At the r²SCAN level, the (Cᵢ + Hᵢ) complex in 4H-SiC in P6₃mc, No. 186 (polytype 4H, defect charge -1, C position with 4-fold Si coordination at 1.88-1.90 Å) (remark: such values missed their lab check; the frozen core may make Si's shifts 10 to 20% too large) shows an initial-state Si 2p binding-energy shift from the perfect crystal (one atom 3.3 Å from the defect's centre) of -0.92 eV and an initial-state Si 2p binding-energy shift from the perfect crystal (one atom 4.1 Å from the defect's centre) of -0.63 eV.
According to r²SCAN, the point defect Bi_Si in N2 O1 Si2 in Cmc2₁, No. 36 (defect charge of +1) (remark: such values missed their lab check; the frozen core may make Si's shifts 10 to 20% too large) has an initial-state Si 2p binding-energy shift from the perfect crystal (mean over 2 atoms 3.1 Å from the defect's centre, the 3rd highest in value of 3 sorts there) of 0.67 eV, an initial-state Si 2p binding-energy shift from the perfect crystal (one atom 3.1 Å from the defect's centre, the 2nd highest in value of 3 sorts there) of 0.71 eV, an initial-state Si 2p binding-energy shift from the perfect crystal (one atom 3.1 Å from the defect's centre, the highest in value of 3 sorts there) of 0.77 eV, an initial-state Si 2p binding-energy shift from the perfect crystal (one atom 3.2 Å from the defect's centre, the lower in value of 2 sorts there) of 0.57 eV, an initial-state Si 2p binding-energy shift from the perfect crystal (one atom 3.2 Å from the defect's centre, the higher in value of 2 sorts there) of 0.72 eV and an initial-state Si 2p binding-energy shift from the perfect crystal (one atom 3.3 Å from the defect's centre) of 0.72 eV.
According to r²SCAN, the (C_Si + Hᵢ) complex in alpha-quartz SiO₂ (defect charge of +1) (remark: such values missed their lab check) has an initial-state Si 2p binding-energy shift from the perfect crystal (one atom 3.1 Å from the defect's centre) of 1.62 eV, an initial-state O 1s binding-energy shift from the perfect crystal (one atom 3.1 Å from the defect's centre) of 1.16 eV, an initial-state O 1s binding-energy shift from the perfect crystal (one atom 3.2 Å from the defect's centre) of 0.98 eV, an initial-state O 1s binding-energy shift from the perfect crystal (one atom 3.5 Å from the defect's centre) of 0.71 eV, an initial-state Si 2p binding-energy shift from the perfect crystal (one atom 3.6 Å from the defect's centre) of 1.46 eV and an initial-state O 1s binding-energy shift from the perfect crystal (one atom 3.7 Å from the defect's centre, the lower in value of 2 sorts there) of 0.54 eV.
According to r²SCAN, the (Ge_Si + Clᵢ) complex in Si-I (defect charge of +1) (remark: such values missed their lab check; one k-point can split like atoms by about 0.3 eV; the frozen core may make Si's shifts 10 to 20% too large) has an initial-state Si 2p binding-energy shift from the perfect crystal (one atom 1.5 Å from the defect's centre) of 1.08 eV, an initial-state Si 2p binding-energy shift from the perfect crystal (one atom 2.7 Å from the defect's centre) of 0.44 eV, an initial-state Si 2p binding-energy shift from the perfect crystal (one atom 3.1 Å from the defect's centre) of 0.35 eV, an initial-state Si 2p binding-energy shift from the perfect crystal (one atom 3.2 Å from the defect's centre) of 0.40 eV, an initial-state Si 2p binding-energy shift from the perfect crystal (one atom 3.3 Å from the defect's centre) of 1.02 eV and an initial-state Si 2p binding-energy shift from the perfect crystal (one atom 3.5 Å from the defect's centre) of 0.36 eV.
According to r²SCAN, the (Ga_Si + Sb_Si) complex in zinc blende Si₀.₅Ge₀.₅ in F-43m, No. 216 (0 charge state in the ordered alloy) (remark: such values missed their lab check; one k-point can split like atoms by about 0.3 eV) has an initial-state Si 2p binding-energy shift from the perfect crystal (mean over 4 atoms 5.2 Å from the defect's centre) of -0.10 eV, an initial-state Si 2p binding-energy shift from the perfect crystal (one atom 5.3 Å from the defect's centre) of 0.11 eV and an initial-state Si 2p binding-energy shift from the perfect crystal (one atom 5.9 Å from the defect's centre) of -0.13 eV.